Relaxed structures from a DFT study of As on O's site in Zn2SnO4 (P4122)

They can include metastable forms and reference structures, such as a clean host or a free molecule. Learned potentials proposed many of the starting structures, and made any amorphous part.

A periodic cell (AsO159Sn40Zn80, charge +1), relaxed in r2SCAN:
280
Lattice="6.133 12.266 -8.6148 6.133 12.266 8.6148 12.266 -6.133 -8.6148" pbc="T T T"
Zn 17.022 6.102 -15.149
O 18.322 7.711 -15.141
O 16.743 6.016 -13.145
O 16.758 9.376 -13.084
O 16.807 3.179 -13.03
Sn 15.281 4.635 -13.003
O 13.828 6.072 -12.904
O 13.82 9.342 -12.858
Zn 18.388 10.882 -12.913
O 19.939 9.301 -12.783
Zn 16.331 7.698 -12.225
O 15.199 4.555 -10.908
O 15.164 10.681 -10.877
Zn 13.656 0.008 -10.768
Sn 13.701 3.069 -10.77
O 12.336 4.578 -10.825
Zn 13.623 6.144 -10.797
Sn 13.607 9.234 -10.782
O 12.28 10.741 -10.833
O 18.451 10.76 -10.816
Zn 19.786 12.283 -10.777
O 12.334 1.568 -10.717
O 15.21 1.593 -10.686
As 18.053 7.249 -10.742
O 12.272 7.701 -10.702
O 15.022 7.727 -10.747
Sn 19.799 9.221 -10.668
O 18.452 13.833 -10.72
O 21.324 13.833 -10.695
Zn 16.865 4.457 -9.838
Zn 10.704 4.572 -9.707
Zn 10.679 10.714 -9.675
Zn 16.819 10.745 -9.723
O 17.108 6.491 -9.146
O 13.846 0.066 -8.669
O 13.862 2.944 -8.702
O 13.963 6.201 -8.68
Sn 15.384 7.651 -8.697
O 7.723 9.041 -8.699
O 13.855 9.081 -8.709
O 7.7 12.322 -8.663
O 13.836 12.327 -8.672
O 19.973 12.318 -8.664
O 19.971 15.173 -8.708
Zn 12.271 -4.757 -8.615
O 10.719 0.058 -8.57
Zn 12.278 1.373 -8.62
Sn 15.341 1.441 -8.619
O 10.732 6.184 -8.573
Zn 12.307 7.476 -8.618
Sn 9.223 7.555 -8.63
O 10.7 12.329 -8.555
O 16.832 12.326 -8.55
Zn 12.267 13.644 -8.613
Zn 18.404 13.634 -8.618
Sn 15.337 13.701 -8.614
Sn 21.474 13.69 -8.624
O 10.707 2.927 -8.545
O 10.707 9.052 -8.547
O 16.843 9.123 -8.506
O 16.826 15.19 -8.533
Zn 18.683 7.527 -8.231
Zn 19.935 16.824 -7.565
Zn 13.833 -1.548 -7.531
Zn 7.706 4.568 -7.542
Zn 13.848 4.589 -7.54
Zn 7.693 10.691 -7.549
Zn 13.819 10.723 -7.542
Zn 19.99 10.753 -7.481
O 9.319 -4.526 -6.562
O 9.358 1.582 -6.557
O 15.483 1.609 -6.551
O 15.553 7.643 -6.612
O 9.372 7.691 -6.562
O 21.617 13.814 -6.554
Sn 10.826 -3.035 -6.521
Zn 10.899 0.013 -6.463
O 12.223 1.57 -6.525
Sn 10.852 3.071 -6.477
Zn 10.896 6.13 -6.469
O 6.091 7.676 -6.529
O 12.245 7.69 -6.544
Sn 4.716 9.174 -6.477
Sn 10.859 9.188 -6.486
Zn 10.891 12.265 -6.462
Zn 17.029 12.279 -6.454
O 9.337 13.844 -6.537
O 12.206 13.833 -6.513
O 15.477 13.837 -6.542
O 18.346 13.83 -6.518
Sn 10.83 15.333 -6.455
Sn 16.969 15.329 -6.463
Zn 17.011 18.382 -6.469
O 12.212 -1.556 -6.408
O 9.326 -1.544 -6.415
O 6.101 4.569 -6.396
O 9.357 4.551 -6.387
O 12.231 4.572 -6.422
O 15.512 4.616 -6.382
O 18.329 7.708 -6.352
Sn 16.955 9.239 -6.444
O 6.082 10.678 -6.417
O 9.359 10.668 -6.414
O 12.216 10.7 -6.412
O 15.457 10.683 -6.369
O 18.351 10.707 -6.384
O 21.578 16.749 -6.443
O 12.198 16.838 -6.403
O 15.466 16.81 -6.383
O 18.337 16.829 -6.41
Zn 16.994 6.186 -6.252
Zn 13.835 1.54 -5.393
Zn 7.717 1.567 -5.398
Zn 7.716 7.654 -5.416
Zn 13.842 7.675 -5.402
Zn 7.682 13.815 -5.392
Zn 13.828 13.818 -5.392
Zn 19.968 13.804 -5.401
Zn 19.921 19.963 -5.428
O 10.692 -0.058 -4.369
O 4.573 3.201 -4.369
O 10.709 3.203 -4.405
O 16.835 3.206 -4.402
O 4.59 6.069 -4.356
O 10.718 6.064 -4.376
O 10.714 9.321 -4.415
O 16.809 9.333 -4.383
Sn 9.208 10.795 -4.356
O 10.696 12.189 -4.365
O 16.839 12.203 -4.36
O 10.68 15.456 -4.383
O 16.821 15.472 -4.394
O 10.678 18.32 -4.353
O 16.818 18.334 -4.371
Zn 6.119 -1.361 -4.323
Sn 9.166 -1.403 -4.343
O 13.833 -0.075 -4.259
O 7.675 -0.041 -4.261
Sn 9.216 4.689 -4.316
Sn 15.332 4.674 -4.284
Zn 6.154 4.758 -4.296
Zn 12.278 4.75 -4.32
O 7.723 6.062 -4.254
O 13.852 6.067 -4.267
O 16.834 6.053 -4.261
O 7.759 9.285 -4.259
Sn 15.33 10.841 -4.298
Zn 6.121 10.906 -4.307
Zn 12.268 10.885 -4.316
Zn 18.411 10.895 -4.289
O 7.717 12.169 -4.297
O 13.829 12.205 -4.254
Sn 9.182 16.928 -4.286
Zn 12.257 17.02 -4.305
Sn 15.321 16.957 -4.318
Zn 18.378 17.028 -4.31
O 13.824 18.335 -4.259
O 7.728 3.198 -4.227
O 13.854 3.192 -4.232
O 13.862 9.319 -4.243
O 19.999 9.346 -4.204
O 19.983 12.204 -4.249
O 19.939 15.445 -4.233
O 13.838 15.464 -4.23
Zn 10.727 7.681 -3.253
Zn 4.581 1.551 -3.214
Zn 10.713 1.561 -3.244
Zn 4.594 7.687 -3.238
Zn 16.85 7.71 -3.183
Zn 10.722 13.809 -3.235
Zn 16.851 13.83 -3.239
Zn 10.707 19.942 -3.235
Zn 16.813 19.943 -3.24
O 6.209 10.52 -2.281
O 9.095 10.632 -2.255
Zn 7.517 0.006 -2.153
Sn 7.576 3.048 -2.161
Sn 13.692 3.058 -2.155
O 6.2 4.541 -2.202
O 9.072 4.537 -2.243
O 15.187 4.539 -2.225
O 2.942 4.564 -2.216
O 12.326 4.563 -2.22
Zn 13.638 6.125 -2.158
Sn 7.598 9.091 -2.206
Sn 13.702 9.19 -2.17
O 12.333 10.689 -2.224
O 15.191 10.682 -2.24
O 18.468 10.704 -2.207
Zn 13.641 12.262 -2.153
Sn 13.704 15.323 -2.16
O 9.046 16.793 -2.207
O 12.328 16.822 -2.212
O 15.195 16.816 -2.247
Zn 13.64 18.388 -2.157
O 2.93 1.576 -2.061
O 6.196 1.558 -2.094
O 9.071 1.567 -2.074
Zn 7.536 6.077 -2.136
O 6.204 7.615 -2.097
O 9.097 7.66 -2.072
O 12.329 7.691 -2.112
O 15.188 7.702 -2.074
O 18.476 7.704 -2.091
Sn 19.847 9.209 -2.134
Zn 7.758 12.116 -2.071
O 12.332 13.826 -2.094
O 15.204 13.84 -2.081
O 12.32 19.952 -2.105
O 15.182 19.963 -2.08
Sn 13.693 21.45 -2.148
O 9.099 13.839 -2.032
Zn 4.596 4.575 -1.06
Zn 10.711 4.567 -1.083
Zn 16.837 4.559 -1.075
Zn 10.746 10.688 -1.066
Zn 16.839 10.719 -1.094
Zn 10.719 16.84 -1.079
O 1.582 2.932 -0.07
O 7.714 2.919 -0.087
O 13.823 6.186 -0.064
O 7.721 9.034 -0.108
O 13.83 9.057 -0.098
O 13.855 12.322 -0.065
O 13.865 15.189 -0.088
O 13.855 18.446 -0.062
Sn 3.067 1.434 0.01
O 7.71 6.172 -0.044
O 16.825 6.193 0.035
Zn 6.149 7.49 0
Sn 9.208 7.546 0.005
Zn 12.26 7.505 -0.015
Sn 15.317 7.564 -0.008
O 16.813 9.059 0.045
Sn 9.309 13.707 0.013
Zn 12.319 13.651 0.023
Sn 15.355 13.696 -0.014
O 7.773 15.185 0.038
O 10.707 18.447 0.049
Zn 12.282 19.753 -0.003
O 4.556 2.928 0.092
O 4.572 6.2 0.071
O 10.707 6.178 0.053
O 4.552 9.097 0.07
O 10.686 9.051 0.084
O 7.821 12.299 0.055
O 10.767 12.307 0.063
O 10.743 15.207 0.107
O 10.701 21.306 0.069
Zn 7.683 4.556 1.077
Zn 7.714 10.635 1.106
Zn 13.814 10.703 1.058
O 6.077 7.726 2.092
O 9.335 7.705 2.072
O 12.188 7.687 2.081
Sn 4.709 9.227 2.138
O 9.38 13.843 2.093
O 12.227 13.827 2.109
Zn 4.75 6.143 2.172
Sn 10.831 9.192 2.156
O 12.206 10.69 2.204
O 6.04 10.775 2.162
Zn 10.905 12.264 2.171
Sn 10.869 15.338 2.183
Zn 10.896 18.39 2.154
O 3.196 4.548 2.257
O 9.342 10.67 2.253
O 9.368 16.82 2.264
Zn 7.694 7.679 3.227
Zn 7.782 13.828 3.309
O 10.69 9.329 4.227
Sn 9.204 10.816 4.321
Zn 6.146 10.862 4.332
O 10.686 12.208 4.256
Sn 9.225 16.97 4.333
O 7.698 9.336 4.388
O 7.7 12.187 4.372
O 6.194 10.689 6.422
O 9.051 10.675 6.384
Zn 7.511 12.258 6.474

A periodic cell (AsO159Sn40Zn80, charge +3), relaxed in r2SCAN:
280
Lattice="6.133 12.266 -8.6148 6.133 12.266 8.6148 12.266 -6.133 -8.6148" pbc="T T T"
Zn 17.008 6.097 -15.201
O 18.329 7.693 -15.14
O 16.766 5.995 -13.194
O 16.832 3.21 -13.038
Sn 15.274 4.628 -13.028
O 16.779 9.311 -13.04
O 13.852 6.086 -12.893
Zn 18.399 10.833 -12.914
O 13.844 9.323 -12.836
Zn 16.266 7.628 -12.26
O 15.159 4.553 -10.928
O 15.184 10.672 -10.856
Zn 13.634 -0.006 -10.768
Sn 13.668 3.054 -10.781
O 12.319 4.572 -10.835
Zn 13.592 6.14 -10.791
Sn 13.624 9.238 -10.761
O 18.463 10.563 -10.804
O 12.297 10.744 -10.826
Zn 19.764 12.253 -10.78
O 12.316 1.554 -10.712
O 15.201 1.605 -10.674
As 17.875 6.674 -10.66
O 12.287 7.707 -10.692
O 15.066 7.733 -10.713
O 18.453 13.796 -10.73
O 21.319 13.821 -10.705
Zn 16.634 4.322 -9.725
Zn 10.702 4.572 -9.693
Zn 10.685 10.719 -9.684
Zn 16.822 10.713 -9.704
O 17.029 6.298 -9.031
O 13.815 0.051 -8.666
O 13.87 2.947 -8.708
O 13.931 6.181 -8.678
Sn 15.344 7.622 -8.658
O 7.72 9.037 -8.706
O 13.866 9.084 -8.689
O 7.699 12.33 -8.671
O 13.833 12.335 -8.677
O 19.968 12.298 -8.695
O 19.962 15.158 -8.718
Zn 12.265 -4.753 -8.629
Zn 12.261 1.375 -8.609
Sn 15.31 1.407 -8.598
O 10.723 6.187 -8.557
Zn 12.286 7.485 -8.613
Sn 9.216 7.556 -8.623
O 16.923 8.994 -8.552
O 10.701 12.334 -8.559
O 16.831 12.308 -8.571
Zn 18.399 13.635 -8.623
Zn 12.269 13.656 -8.62
Sn 15.339 13.703 -8.626
Sn 21.469 13.682 -8.641
O 10.714 0.047 -8.549
O 10.71 2.927 -8.527
O 10.699 9.06 -8.538
O 16.83 15.188 -8.544
Zn 18.656 7.584 -8.283
Zn 7.708 10.689 -7.597
Zn 19.919 16.817 -7.594
Zn 13.815 -1.568 -7.54
Zn 7.714 4.574 -7.533
Zn 13.829 4.572 -7.517
Zn 13.814 10.742 -7.535
Zn 19.995 10.763 -7.486
O 9.316 -4.539 -6.562
O 15.558 7.632 -6.601
O 15.481 13.832 -6.556
O 21.607 13.809 -6.565
Sn 10.825 -3.059 -6.507
O 9.36 1.577 -6.536
O 12.216 1.562 -6.51
O 15.473 1.591 -6.534
Sn 10.845 3.069 -6.456
Zn 10.892 6.131 -6.459
O 6.088 7.694 -6.521
O 9.348 7.717 -6.545
O 12.233 7.698 -6.536
Sn 4.696 9.171 -6.508
Sn 10.848 9.195 -6.481
O 6.081 10.674 -6.477
Zn 10.901 12.279 -6.478
Zn 17.027 12.272 -6.468
O 9.34 13.846 -6.54
O 12.208 13.842 -6.515
O 18.342 13.823 -6.533
Sn 10.838 15.344 -6.476
Sn 16.968 15.328 -6.474
O 21.567 16.744 -6.462
Zn 17.008 18.383 -6.483
O 9.339 -1.569 -6.384
O 12.214 -1.584 -6.383
Zn 10.9 0.001 -6.444
O 6.109 4.592 -6.379
O 9.353 4.562 -6.371
O 12.221 4.57 -6.405
O 15.513 4.603 -6.385
O 18.352 7.692 -6.383
Sn 16.969 9.216 -6.447
O 9.331 10.687 -6.403
O 12.203 10.707 -6.405
O 15.471 10.659 -6.396
O 18.351 10.69 -6.414
O 12.206 16.847 -6.417
O 15.471 16.821 -6.394
O 18.338 16.829 -6.417
Zn 17.022 6.166 -6.258
Zn 13.82 1.53 -5.375
Zn 7.729 1.582 -5.366
Zn 7.699 7.679 -5.403
Zn 13.833 7.674 -5.395
Zn 7.687 13.826 -5.418
Zn 13.837 13.825 -5.4
Zn 19.956 13.799 -5.411
Zn 19.909 19.966 -5.436
Zn 6.147 10.887 -4.459
O 4.573 3.223 -4.351
O 10.694 3.208 -4.388
O 16.831 3.208 -4.381
O 4.577 6.086 -4.353
O 10.708 6.08 -4.368
O 10.671 9.335 -4.408
O 16.812 9.326 -4.394
Sn 9.211 10.827 -4.366
O 10.692 12.21 -4.363
O 16.836 12.2 -4.38
O 10.699 15.479 -4.402
O 16.825 15.47 -4.405
O 10.705 18.339 -4.371
O 16.83 18.343 -4.38
Zn 6.129 -1.365 -4.311
Sn 9.183 -1.423 -4.318
O 7.695 -0.051 -4.252
O 10.719 -0.095 -4.337
Sn 9.206 4.708 -4.303
Sn 15.324 4.678 -4.283
Zn 6.148 4.783 -4.281
Zn 12.265 4.755 -4.308
O 13.842 6.067 -4.266
O 16.831 6.053 -4.268
O 13.852 9.325 -4.251
Sn 15.333 10.832 -4.315
Zn 12.275 10.892 -4.32
Zn 18.402 10.893 -4.298
O 13.836 12.205 -4.268
O 19.969 12.208 -4.252
Sn 9.215 16.966 -4.313
Zn 12.281 17.018 -4.313
Sn 15.333 16.962 -4.323
Zn 18.379 17.031 -4.323
O 13.837 18.337 -4.262
O 13.819 -0.101 -4.239
O 7.712 3.229 -4.216
O 13.848 3.188 -4.235
O 7.716 6.108 -4.229
O 7.66 9.398 -4.205
O 19.988 9.358 -4.208
O 7.699 12.228 -4.182
O 7.723 15.41 -4.16
O 19.94 15.439 -4.243
O 13.851 15.464 -4.229
Zn 4.552 7.699 -3.257
Zn 10.842 13.844 -3.286
Zn 4.582 1.563 -3.205
Zn 10.702 1.558 -3.243
Zn 10.719 7.689 -3.245
Zn 16.845 7.707 -3.185
Zn 16.843 13.826 -3.249
Zn 10.712 19.941 -3.222
Zn 16.82 19.947 -3.238
O 15.194 10.683 -2.252
Zn 7.518 0.029 -2.161
Sn 13.687 3.042 -2.165
O 15.175 4.535 -2.228
O 2.924 4.575 -2.219
O 6.204 4.607 -2.191
O 9.061 4.576 -2.236
O 12.321 4.551 -2.218
Zn 13.631 6.12 -2.158
Zn 7.516 6.161 -2.154
Sn 7.607 9.217 -2.159
Sn 13.703 9.191 -2.175
O 9.108 10.672 -2.247
O 12.339 10.701 -2.235
O 18.453 10.699 -2.213
O 6.042 10.982 -2.213
Zn 13.682 12.263 -2.153
Sn 13.735 15.33 -2.154
O 9.104 16.833 -2.227
O 12.349 16.82 -2.217
O 15.211 16.822 -2.249
Zn 13.66 18.391 -2.159
Sn 13.699 21.447 -2.156
O 2.926 1.584 -2.068
O 6.2 1.59 -2.093
O 9.061 1.587 -2.078
Sn 7.571 3.09 -2.146
O 9.06 7.738 -2.077
O 12.321 7.699 -2.114
O 15.181 7.704 -2.082
O 18.472 7.702 -2.099
O 6.165 7.825 -2.101
Sn 19.837 9.21 -2.139
Zn 8.045 12.314 -2.11
O 12.368 13.827 -2.085
O 15.219 13.837 -2.068
Sn 7.698 15.355 -2.099
O 12.33 19.947 -2.106
O 15.193 19.964 -2.076
O 9.218 13.909 -2.014
Zn 4.575 4.581 -1.078
Zn 10.704 4.574 -1.087
Zn 16.831 4.56 -1.095
Zn 16.834 10.718 -1.089
Zn 10.772 16.851 -1.065
Zn 10.807 10.692 -1.033
O 1.574 2.927 -0.075
O 7.717 2.937 -0.083
O 7.687 6.222 -0.068
O 13.816 6.191 -0.069
O 7.701 9.123 -0.113
O 13.826 9.063 -0.102
O 13.861 12.319 -0.056
O 13.873 15.192 -0.079
O 13.851 18.447 -0.057
Sn 3.066 1.437 0
O 10.686 6.197 0.038
O 16.817 6.198 0.012
Zn 6.129 7.51 0.003
Zn 12.254 7.506 -0.02
Sn 9.198 7.576 -0.001
Sn 15.309 7.572 -0.017
O 7.823 12.344 -0.008
Zn 12.339 13.658 0.032
Sn 15.36 13.694 0.005
O 7.77 15.18 -0.04
Zn 12.281 19.756 -0.01
O 10.693 21.302 0.048
O 4.551 2.935 0.079
O 4.567 6.2 0.058
O 4.555 9.033 0.108
O 10.679 9.066 0.085
O 16.811 9.057 0.055
O 10.774 12.318 0.077
Sn 9.336 13.726 0.082
O 10.752 15.225 0.132
O 10.71 18.45 0.058
Zn 7.689 4.58 1.066
Zn 7.718 10.702 1.13
Zn 13.829 10.702 1.066
O 6.084 7.728 2.091
O 9.321 7.727 2.057
O 12.18 7.689 2.075
O 12.241 13.839 2.123
O 9.382 13.863 2.127
O 3.192 4.549 2.243
Zn 4.769 6.146 2.157
Sn 4.705 9.209 2.177
Sn 10.829 9.198 2.161
O 12.221 10.682 2.214
O 6.044 10.758 2.171
Zn 10.949 12.266 2.197
Sn 10.89 15.353 2.211
Zn 10.897 18.399 2.154
O 9.354 10.697 2.253
O 9.364 16.819 2.26
Zn 7.695 7.685 3.234
Zn 7.774 13.831 3.338
O 10.695 9.335 4.229
Sn 9.211 10.827 4.326
Zn 6.145 10.865 4.348
O 10.699 12.214 4.268
Sn 9.213 16.98 4.331
O 7.706 9.342 4.384
O 7.7 12.187 4.376
O 6.199 10.686 6.424
O 9.054 10.678 6.387
Zn 7.51 12.259 6.474

A periodic cell (AsO159Sn40Zn80, atomic moments summing to 0.7 μB), relaxed in r2SCAN:
280
Lattice="6.133 12.266 -8.6148 6.133 12.266 8.6148 12.266 -6.133 -8.6148" pbc="T T T"
Zn 17.019 6.113 -15.127
O 18.316 7.717 -15.136
O 16.747 6.019 -13.111
O 16.744 9.384 -13.09
O 16.812 3.19 -13.014
Sn 15.281 4.642 -12.971
O 13.821 6.071 -12.897
O 20.009 9.387 -12.872
Zn 18.4 10.89 -12.915
O 13.824 9.334 -12.847
Zn 16.347 7.696 -12.199
O 15.189 4.548 -10.885
O 15.168 10.675 -10.875
Zn 13.64 0 -10.771
Sn 13.697 3.066 -10.767
O 12.315 4.562 -10.833
Zn 13.585 6.136 -10.777
As 18.139 7.499 -10.767
Sn 13.63 9.214 -10.766
O 12.29 10.725 -10.827
O 18.476 10.786 -10.825
Zn 19.787 12.304 -10.783
O 12.325 1.567 -10.716
O 15.192 1.577 -10.69
O 12.256 7.709 -10.711
O 15.03 7.68 -10.708
Sn 19.884 9.253 -10.745
O 21.322 13.847 -10.686
O 18.445 13.85 -10.712
Zn 10.698 4.578 -9.699
Zn 16.838 4.581 -9.707
Zn 10.682 10.712 -9.684
Zn 16.839 10.711 -9.724
O 13.836 0.061 -8.673
O 13.846 2.929 -8.701
O 13.814 6.19 -8.666
O 7.703 9.053 -8.699
O 13.821 9.059 -8.698
O 7.688 12.324 -8.667
O 13.828 12.321 -8.672
O 19.972 12.326 -8.662
O 19.971 15.184 -8.701
Zn 12.262 -4.753 -8.617
O 10.71 0.061 -8.569
Zn 12.272 1.377 -8.616
Sn 15.337 1.433 -8.621
O 10.692 6.187 -8.562
Zn 12.257 7.506 -8.614
Sn 9.195 7.561 -8.618
Sn 15.322 7.56 -8.63
O 10.689 12.326 -8.557
O 16.828 12.318 -8.565
Zn 12.262 13.64 -8.616
Zn 18.399 13.629 -8.62
Sn 15.333 13.692 -8.62
Sn 21.468 13.696 -8.615
O 10.693 2.932 -8.537
O 16.764 6.127 -8.464
O 10.677 9.061 -8.535
O 16.777 9.07 -8.538
O 16.817 15.19 -8.536
Zn 18.504 7.332 -8.395
Zn 19.939 16.831 -7.558
Zn 13.83 -1.552 -7.537
Zn 7.69 4.569 -7.544
Zn 13.819 4.574 -7.544
Zn 7.682 10.699 -7.547
Zn 13.817 10.702 -7.547
Zn 19.975 10.717 -7.519
O 9.316 -4.528 -6.564
O 9.345 1.584 -6.551
O 15.473 1.575 -6.551
O 9.34 7.706 -6.55
Sn 10.817 -3.03 -6.517
Zn 10.897 0.016 -6.46
O 12.211 1.578 -6.522
Sn 10.834 3.074 -6.468
Zn 10.884 6.131 -6.463
O 6.078 7.688 -6.518
O 12.203 7.695 -6.515
O 15.459 7.721 -6.546
O 18.329 7.688 -6.457
Sn 4.708 9.188 -6.466
Sn 10.834 9.196 -6.47
Sn 16.953 9.207 -6.476
Zn 10.885 12.267 -6.463
Zn 17.02 12.261 -6.467
O 9.326 13.847 -6.538
O 12.204 13.829 -6.519
O 15.47 13.839 -6.55
O 18.337 13.824 -6.521
O 21.612 13.827 -6.546
Sn 10.831 15.331 -6.463
Sn 16.964 15.325 -6.469
Zn 17.007 18.383 -6.47
O 12.207 -1.551 -6.415
O 9.316 -1.536 -6.418
O 15.447 4.534 -6.357
O 6.09 4.572 -6.392
O 9.335 4.555 -6.379
O 12.206 4.571 -6.408
Zn 16.949 6.122 -6.408
O 6.077 10.691 -6.404
O 9.335 10.681 -6.394
O 12.203 10.699 -6.412
O 15.463 10.696 -6.382
O 18.338 10.693 -6.41
O 12.21 16.827 -6.413
O 15.466 16.812 -6.386
O 18.332 16.828 -6.413
O 21.574 16.764 -6.42
Zn 7.705 1.568 -5.393
Zn 13.828 1.563 -5.395
Zn 7.697 7.676 -5.397
Zn 13.82 7.687 -5.388
Zn 7.663 13.843 -5.364
Zn 13.826 13.818 -5.395
Zn 19.959 13.803 -5.401
Zn 19.921 19.961 -5.421
O 10.69 -0.053 -4.37
O 4.564 3.205 -4.368
O 10.688 3.208 -4.396
O 16.816 3.201 -4.388
O 4.569 6.071 -4.354
O 10.697 6.072 -4.365
O 10.687 9.335 -4.401
O 16.817 9.339 -4.402
O 10.692 12.199 -4.368
O 16.833 12.206 -4.365
O 10.7 15.477 -4.397
O 16.817 15.47 -4.399
O 10.712 18.346 -4.369
O 16.817 18.336 -4.373
Zn 6.116 -1.368 -4.312
Sn 9.164 -1.402 -4.339
O 7.671 -0.043 -4.256
O 13.841 -0.041 -4.263
Sn 9.198 4.698 -4.309
Sn 15.32 4.685 -4.293
Zn 6.135 4.763 -4.295
Zn 12.262 4.758 -4.31
O 13.83 6.072 -4.253
O 16.818 6.065 -4.344
Sn 9.195 10.818 -4.333
Sn 15.33 10.835 -4.315
Zn 6.11 10.911 -4.279
Zn 12.263 10.892 -4.313
Zn 18.397 10.886 -4.312
O 13.829 12.206 -4.258
O 19.965 12.199 -4.255
Sn 9.209 16.984 -4.326
Zn 12.265 17.014 -4.311
Sn 15.322 16.958 -4.318
Zn 18.378 17.024 -4.314
O 13.828 18.334 -4.257
O 7.713 3.203 -4.224
O 13.833 3.202 -4.216
O 7.702 6.073 -4.247
O 7.722 9.319 -4.236
O 13.84 9.339 -4.232
O 19.981 9.337 -4.217
O 7.701 12.197 -4.244
O 19.94 15.444 -4.231
O 13.844 15.463 -4.23
Zn 4.57 1.552 -3.217
Zn 10.711 1.562 -3.24
Zn 4.574 7.689 -3.234
Zn 10.712 7.692 -3.244
Zn 16.842 7.7 -3.238
Zn 10.73 13.826 -3.242
Zn 16.849 13.828 -3.241
Zn 16.799 19.948 -3.241
Zn 10.704 19.956 -3.235
Zn 7.51 -0.002 -2.15
Sn 7.564 3.053 -2.159
O 6.19 4.55 -2.203
O 9.057 4.545 -2.238
O 2.923 4.554 -2.229
O 12.318 4.575 -2.209
O 15.184 4.553 -2.227
Zn 13.635 6.135 -2.161
Sn 7.569 9.138 -2.178
Sn 13.697 9.198 -2.166
O 6.209 10.633 -2.21
O 9.091 10.641 -2.242
O 12.328 10.7 -2.214
O 15.19 10.688 -2.247
O 18.456 10.7 -2.214
Zn 13.647 12.267 -2.158
Sn 13.708 15.328 -2.158
O 9.096 16.833 -2.24
O 12.334 16.827 -2.21
O 15.195 16.82 -2.247
Zn 13.638 18.394 -2.158
Sn 13.682 21.459 -2.153
O 2.919 1.574 -2.063
O 6.189 1.558 -2.096
O 9.06 1.569 -2.077
Sn 13.687 3.072 -2.147
Zn 7.51 6.102 -2.14
O 6.188 7.655 -2.103
O 9.071 7.685 -2.073
O 12.32 7.702 -2.108
O 15.189 7.71 -2.081
O 18.454 7.698 -2.102
Sn 19.828 9.199 -2.149
O 12.34 13.83 -2.103
O 15.206 13.845 -2.076
O 12.314 19.958 -2.1
O 15.17 19.968 -2.072
Zn 7.744 12.134 -2.035
O 9.139 13.822 -2.033
Zn 4.572 4.572 -1.077
Zn 10.701 4.57 -1.084
Zn 16.833 4.569 -1.08
Zn 10.74 10.703 -1.055
Zn 16.834 10.722 -1.096
Zn 10.735 16.836 -1.063
O 1.569 2.929 -0.08
O 7.71 2.917 -0.089
O 7.699 6.18 -0.052
O 13.82 6.192 -0.062
O 7.71 9.033 -0.095
O 13.83 9.06 -0.097
O 13.844 12.326 -0.066
O 13.857 15.192 -0.087
O 13.831 18.451 -0.056
Sn 3.056 1.433 0.009
O 4.569 6.191 0.047
O 10.697 6.184 0.05
O 16.822 6.194 0.044
Zn 6.133 7.505 0
Zn 12.254 7.51 -0.015
Sn 9.199 7.552 0
Sn 15.317 7.565 -0.014
O 16.809 9.063 0.047
Zn 12.292 13.647 0.01
Sn 9.259 13.719 0.029
Sn 15.345 13.698 -0.008
O 7.787 15.201 -0.024
Zn 12.267 19.767 -0.001
O 4.549 2.923 0.082
O 4.555 9.06 0.08
O 10.681 9.055 0.088
O 7.833 12.255 0.056
O 10.744 12.321 0.073
O 10.742 15.203 0.111
O 10.703 18.454 0.056
O 10.693 21.319 0.077
Zn 7.685 4.56 1.067
Zn 7.704 10.621 1.131
Zn 13.808 10.709 1.059
Zn 4.765 6.132 2.142
O 6.074 7.704 2.097
O 9.331 7.705 2.069
O 12.187 7.687 2.083
O 9.369 13.846 2.103
O 12.221 13.829 2.112
O 3.222 4.571 2.217
Sn 4.692 9.198 2.152
Sn 10.827 9.191 2.16
O 6.063 10.699 2.218
O 12.204 10.688 2.21
Zn 10.896 12.265 2.167
Sn 10.857 15.335 2.182
Zn 10.888 18.393 2.157
O 9.345 10.669 2.259
O 9.356 16.821 2.255
Zn 7.687 7.682 3.229
Zn 7.719 13.823 3.259
O 10.686 9.331 4.23
Sn 9.197 10.823 4.321
Zn 6.127 10.886 4.309
O 10.687 12.205 4.261
Sn 9.205 16.964 4.319
O 7.706 9.331 4.393
O 7.697 12.197 4.369
O 6.183 10.698 6.407
O 9.045 10.68 6.386
Zn 7.503 12.262 6.465
